Calculated properties

| Crystal | Space group | System | Functional | Remark | Result |
|---|---|---|---|---|---|
| clean monoclinic HfO2(-111) surface | - | N atom (in C9H24HfN3; bonded to 2 C and Hf) of the adsorbed product of the step Hf(NEtMe)4 → Hf(NEtMe)3* + NEtMe*, coverage 0.76 per nm² | HSE06 ΔSCF on r2SCAN+rVV10 geometries | not checked against measurements; the product may have lower forms | N 1s core-level shift relative to N bonded to 2 C and one Hf in gas-phase Hf(NEtMe)4 0.11 eV |
| TaSi2 | P6222 | dissolved Zn, rich limits set by the pure elements or spontaneous vacancies, ignoring other compounds | optB86b-vdW on r2SCAN geometries | the same calculation in r2SCAN missed its lab check | activation energy for Si-vacancy-mediated diffusion at equilibrium under Ta-rich conditions, referenced to the most stable site 2.08 eV; equilibrium activation energy for diffusion by the Si vacancy mechanism, relative to its most stable site (Si-rich limit) 2.76 eV |
| CCHCH(O)CCC adsorbed on Mo(110) | - | - | optB88-vdW//rev-vdW-DF2 | the same calculation in rev-vdW-DF2 missed its lab check | E_form (ref. CH4(g), H2O(g), H2(g)) 5.57 eV |
| bond-switching model of amorphous SiO2 at normal density | - | one CO molecule | transition-state theory on r2SCAN on r2SCAN+rVV10 geometries | not checked against measurements; the glass is a bond-switching model; uncertain by an order of magnitude or more; a real film may be far more permeable | common logarithm of the infinite-dilution permeability in mol m⁻¹ s⁻¹ Pa⁻¹ at T = 25 °C (median of 5 supercells) -31.8; common logarithm of the infinite-dilution permeability in mol m⁻¹ s⁻¹ Pa⁻¹ at T = 200 °C (median of 5 supercells) -25.9; common logarithm of the infinite-dilution permeability in mol m⁻¹ s⁻¹ Pa⁻¹ at T = 400 °C (median of 5 supercells) -22.8; common logarithm of the infinite-dilution permeability in mol m⁻¹ s⁻¹ Pa⁻¹ at T = 900 °C (median of 5 supercells) -19.5 |